Computed values

DFT (LDA) run on ZrAg4, film with its surfaces parallel to the (110) planes, approx. thickness: 14 Å, orientation: {210} (parent cubic basis), substitution: Au for outermost Ag finished: average DOS within approximately ±0.2 eV of the Fermi level = 0.433 states/eV per atom
DFT-HSE06 run on Ni5Si, film with its surfaces parallel to the (010) planes, thickness of about 11 Å, with substitution of the outermost Ni by Co finished: average DOS within approximately ±0.2 eV of the Fermi level = 0.197 states/eV per atom, spin polarization around the Fermi energy = 45.15 %, maximum local spin moment = 2.171 μ_B
DFT-r2SCAN run on AuCu3-type UPb3, (111) surface, 10.9 Å slab (remark: not the ground state; doubtful: the cells may be in different spin or electronic states, so their differences needn't come from the stated change) finished: average DOS within approximately ±0.2 eV of the Fermi level = 0.668 states/eV per atom, spin polarization around the Fermi energy = 17.41 %
N12 run on LaTaSi3, film with its surfaces parallel to the (11-20) planes, ~9 Å thick, indexed on the ordered crystal's axes finished: average DOS within approximately ±0.2 eV of the Fermi level = 0.747 states/eV per atom
r²SCAN+D3(BJ) run on GeSeTe (space group P3m1), sheet, 3 layers finished: average DOS within approximately ±0.2 eV of the Fermi level = 0.519 states/eV per atom
HSE03 run on Ta4Mo3 (space group R-3m, rhombohedral), (0001) surface, 13.1 Å slab finished: average DOS within approximately ±0.2 eV of the Fermi level = 0.765 states/eV per atom
vdW-DF-C09 run on NbW3S7Se (space group Cm), sheet, 1 layer finished: average DOS within approximately ±0.2 eV of the Fermi level = 0.284 states/eV per atom
DFT-HSE06 run on BaAg3In, film with its surfaces parallel to the (100) planes, ≈8-Å-thick layer finished: average DOS within approximately ±0.2 eV of the Fermi level = 0.540 states/eV per atom
DFT-PBEsol run on Ta2VSi2 (space group P4/mbm, tetragonal), (100) surface, 6.4 Å slab finished: average DOS within approximately ±0.2 eV of the Fermi level = 1.032 states/eV per atom
rev-vdW-DF2 run on PdAgZn2 (space group Fm-3m, cubic), (110) surface, 10.8 Å slab finished: average DOS within approximately ±0.2 eV of the Fermi level = 0.339 states/eV per atom
DFT-HSE06 run on SrAg2Zn (space group R-3m, rhombohedral) finished: average DOS within approximately ±0.2 eV of the Fermi level = 0.393 states/eV per atom, ⟨vF⟩ = 8.799 10⁵ m/s
DFT-PBEsol run on TaRh2Ni (space group I4/mmm, tetragonal) finished: average DOS within approximately ±0.2 eV of the Fermi level = 1.019 states/eV per atom, ⟨vF⟩ = 3.122 10⁵ m/s
TM run on ScWO4 (space group Cmmm, orthorhombic) finished: average DOS within approximately ±0.2 eV of the Fermi level = 0.332 states/eV per atom
AM05 run on Zr2InAl (space group Pmmm, orthorhombic), (110) surface, 7.5 Å slab finished: average DOS within approximately ±0.2 eV of the Fermi level = 1.001 states/eV per atom
DFT (LDA) run on Mo2CoB2, film with its surfaces parallel to the (100) planes, ≈11-Å-thick layer finished: average DOS within approximately ±0.2 eV of the Fermi level = 0.713 states/eV per atom
DFT-PBEsol run on Au3In3Sn2 (space group Pmm2, orthorhombic), (110) surface, 7.1 Å slab finished: average DOS within approximately ±0.2 eV of the Fermi level = 0.491 states/eV per atom